Task: estimate the transition-state theory on r²SCAN+rVV10 result for the reaction O-H* + HfCpCl3 → O-HfCl3* + CpH (HfCpCl3 = trichloro(cyclopentadienyl)hafnium) at a full inhibitor layer of (dimethylamino)trimethylsilane (bound by SiMe3(NMe2) + H* → SiC3H9* + C2H7N; 2.5 per nm²) on amorphous HfO2 film surface with an areal OH density of 6.7/nm² (1.19 nm² cell, gas at 10 Pa) (remark: not checked against measurements; one patch of a glass that a learned potential made; with estimated vibrations).
Answer: log10 of the prefactor of the reaction from the adsorbed state in s⁻¹ (250 °C) 10.7 and log10 of the rate constant of the reaction from the adsorbed state in s⁻¹ (250 °C) -3.9

Q: What does optB88-vdW//r²SCAN+rVV10 give for the reaction Mo(cht)(CO)3 → C10H7MoO3* + H* (by C-H scission, on the surface's metal atoms; Mo(cht)(CO)3 = tricarbonyl(cycloheptatriene)molybdenum) at a full inhibitor layer of trimethoxy(propyl)silane (bound by Si(nPr)(OMe)3 → SiC5H13O2* + CH3O*; 1.7 per nm²), less one molecule per cell, on bare TiN(100) surface (1.78 nm² cell) (remark: not checked against measurements; its electronic state is in doubt)?
A: The reaction energy (from the separated reactants to the adsorbed products) is -1.23 eV.

Q: What does HSE06-D3(BJ)//r²SCAN+rVV10 give for the reaction O-H* + MoCl5 → O-MoCl4* + HCl at a full inhibitor layer of octylphosphonic acid (bound by OctPO3H2 + OH* → PC8H18O3* + H2O; 4.1 per nm²), less one molecule per cell, on amorphous SiO2 film surface with an areal OH density of 4.1/nm² (1.45 nm² cell) (remark: not checked against measurements; an unconfirmed saddle; one patch of a glass that a learned potential made; the reference layer relaxed to a lower form; the slab has a lower form)?
A: The transition-state energy (relative to the separated reactants) is 0.47 eV, the activation barrier (from the adsorbed state) is 1.34 eV and the shift of the transition-state energy by the inhibitor (inhibited less uninhibited surface, each at its best site) is 0.98 eV.

Q: What does transition-state theory on r²SCAN+rVV10 give for triisobutylaluminium adsorbed on a full inhibitor layer of (dimethylamino)trimethylsilane (bound by SiMe3(NMe2) → SiC5H14N* + ½ H2; 2.0 per nm²), less one molecule per cell, on bare W(110) (1.48 nm² cell) (remark: not checked against measurements; with estimated vibrations)?
A: The Arrhenius activation energy of molecular desorption (250 °C) is 2.11 eV, the log10 of the prefactor of molecular desorption in s⁻¹ (250 °C) is 20.7, the log10 of the rate constant of molecular desorption in s⁻¹ (150 °C) is -4.4, the log10 of the rate constant of molecular desorption in s⁻¹ (250 °C) is 0.4 and the log10 of the rate constant of molecular desorption in s⁻¹ (350 °C) is 3.7.